Calculated properties

Compound, Symmetry, Case, Method, Result
FeLi₂O₃, Fdd2, "gap: HSE06, wavelength: 589, thickness: 500", "an independent-particle absorption spectrum (r²SCAN+U, shifted to HSE06's gap)", theoretical optical absorption edge minus bandgap 0.15 eV; 589 nm refractive index 3.16; birefringence at 589 nm 0.269
tetragonal BaCN₂, -, -, r2SCAN, shear modulus G 30 GPa; modulus of elasticity 77 GPa
BrN₂SnTh₂, I4/mmm, -, r2SCAN, magnetic moment per atom 0.00 Bohr magnetons per atom
KSrIr4Si4, P4/mmm, -, r2SCAN, magnetic moment per atom 0.00 Bohr magnetons per atom
O₄PbTa, C2/c, -, r²SCAN+rVV10, formation energy from the elements -2.33 eV per atom
K₂MnO₂, Ibam, -, r2SCAN, density 3.21 g cm⁻³; crystal binding energy relative to isolated atoms 3.70 eV per atom
Sr2Ir3Al, P63/mmc, -, r2SCAN, formation energy from the elements -0.43 eV per atom
AsBiCaO₈W, I4̄, -, HSE06, theoretical E_g (direct) 4.40 eV; bandgap calculated with spin–orbit coupling (SOC) 3.74 eV; density 6.92 g cm⁻³; ΔE vs. competing phases 18 meV atom⁻¹
Mg₂N₅Ti₃, I4₁/a, -, r2SCAN, formation energy from the elements -1.65 eV per atom
Cl₆CrCs₂Cu, Fm3̄m, -, r²SCAN+U, maximum on-site magnetic moment 2.97 μB; saturation magnetic polarisation J_s 0.00 T; energy by which FM order is favored over the best competing order -7 meV per magnetic atom
Ca₂ScSi₂, P4/mbm, -, r2SCAN, maximum on-site magnetic moment 0.18 μB; saturation magnetic polarisation J_s 0.00 T; absolute spin polarisation at the Fermi level 0.0 %; energy by which FM order is favored over the best competing order -1 meV per magnetic atom
Bi₉Cd₂Mg₁₂PmSn, P1̄, non-spin-polarized, r2SCAN, formation energy from the elements -0.30 eV per atom
ZnMn4O5, R3m, -, r²SCAN+U, formation energy from the elements -1.90 eV per atom
Ag₃Bi₂NaO₆, P6̄c2, -, r2SCAN, density 7.14 g cm⁻³; ΔE vs. competing phases -6 meV atom⁻¹; crystal binding energy relative to isolated atoms 3.48 eV per atom
Co₂CsF₆, Fd3̄m, -, r2SCAN, magnetic moment per atom 0.00 Bohr magnetons per atom
Cs₃F₉Sb₂, P3̄m1, -, r²SCAN+rVV10, volume 22.6 A^3/atom